First-principles data

| crystal | space group | case | functional | remark | result |
|---|---|---|---|---|---|
| bcc Ag | - | +3.6% uniaxial strain along [001], other dimensions held | EAM (force field) | - | strain energy Es 6.088 meV atom⁻¹; uniaxial tensile stress (negative in compression) 2.887 GPa |
| MnNF | No. 31 | - | PBEsol+U | - | magnetic moment per atom 0.00 μB per atom |
| cubic double perovskite Sr₂AlNbO₆ | - | +0.75% biaxial strain in the (111) plane | HISS | doubtful | hole effective mass (harmonic mean over directions) 1.095 m₀ |
| Pd₃CoPtNi₅ | No. 6 | - | DFT-r2SCAN | - | magnetic moment per atom 0.73 μB per atom |
| Tl₂ZnF₄ | No. 139 | - | DFT-r2SCAN | - | hole effective mass (harmonic mean over directions) 1.649 m₀ |
| SrAl2S4 | I422 | - | PET-MAD-S 1.6 (machine-learned potential) | - | Voigt–Reuss–Hill shear modulus 25.78 GPa; isotropic Young's modulus in the Voigt–Reuss–Hill (VRH) scheme 63.81 GPa; C11 62.05 GPa; C12 24.75 GPa; C13 18.88 GPa; C33 129.6 GPa |
| C₁₂H₈AuN₅O₃ | No. 5 | - | r2SCAN+D3(BJ) | - | formation energy per atom 0.01 eV/atom |
| MnAu₈Cu₂ | No. 12 | +0.75% biaxial strain in the (100) plane | PET-OMat-S (machine-learned potential) | - | mean atomic volume 16.7 Å³/atom |
| Zr₆FeBi₂ | No. 189 | - | SevenNet-0 (machine-learned potential) | - | frequency of the lowest Γ-point optical mode (negative values denote imaginary frequencies) 58.41 cm⁻¹ |
| Fe5Al4Si | P4/mmm | - | DFT-PBEsol | - | mean atomic volume 11.2 Å³/atom |
| Ti₂PtS₆ | No. 12 | at 6 GPa | r2SCAN+rVV10 | doubtful: the gap is so narrow that the bands may be crossed or inverted | theoretical VBM–CBM gap 0.10 eV |
| Cl | Pbca | at 4 GPa | r2SCAN+D3(BJ) | - | hole effective mass (harmonic mean over directions) 1.645 m₀ |
| TiMo₃S₂Te₆ | No. 156 | - | rev-vdW-DF2 | - | density of states within about 0.4 eV of the Fermi energy 0.364 states/eV per atom |
| SbP₅ | No. 8 | -3% biaxial strain in the (001) plane | rev-vdW-DF2 | - | mean atomic volume 19.3 Å³/atom |
| CaAl₂Te₄ | No. 111 | - | DFT (LDA) | without LO-TO splitting | maximum zone-center phonon frequency (no LO-TO splitting) 361 cm⁻¹ |
| NaAu₃MnTe₄ | No. 215 | - | DFT-HSE06 | - | magnetic moment per atom 0.35 μB per atom |